| Crystal | Symmetry | Case | Method | Result |
|---|---|---|---|---|
| Zn3S2Se | P3m1 | (11-20)-plane biaxial strain: +1.2% | GGA-PBE | reciprocal of the direction-averaged inverse hole effective mass 0.328 m_e; total energy per atom referenced to zero strain 2.147 meV/atom; average in-plane stress (tensile positive) 1.476 GPa |
| Na2FeO3 | Cmc21 | +1% biaxial strain in the (001) plane, other dimensions held | GGA-PBEsol | mean distance to the closest neighbouring atom 1.941 Å; distance from sodium to the closest atom in its first coordination shell 2.328 Å; maximum first-shell bond length around sodium 2.403 Å |
| LuAlO3 (lutetium orthoaluminate) | R3c | (0001)-plane biaxial strain: -0.8% | HSE06@PBE | computed direct gap E_g,dir 7.240 eV |
| Al2Ti4HfN7 | R3m | - | GGA-PBE | formation enthalpy -1.50 eV/atom |
| AuMn | Pm-3m | uniaxially strained by +1% along [001] | LDA | calculated density 13.97 g/cm³; mean distance to the closest neighbouring atom 2.689 Å; distance from gold to the closest atom in its first coordination shell 2.689 Å; maximum first-shell bond length around gold 2.689 Å; mean transverse normal strain -0.490 % |
| Sn2GeSiO8 | Cmm2 | - | GGA-PBE | cell volume per atom 10.7 Å³/atom |
| indium(III) antimonide-I | - | (111)-plane biaxial strain: -1% | PET-OMat-S (machine-learned potential) | total energy per atom referenced to zero strain 1.857 meV/atom; average in-plane stress (tensile positive) -0.836 GPa |
| SnTiSe4 | P-3m1 | - | r²SCAN+D3(BJ) | computed band gap E_g 0.19 eV |